First-principles data

DFT (r2SCAN) gives fcc Al Σ11 (332)[1-10] symmetric tilt grain boundary containing Si solute (1 solute atom per 1.12 nm²) (remark: not checked against measurements) a FS segregation energy with the solute staying at the site exposed by cleavage, substitutional site in bulk Al as zero (negative = bound) of -0.26 eV.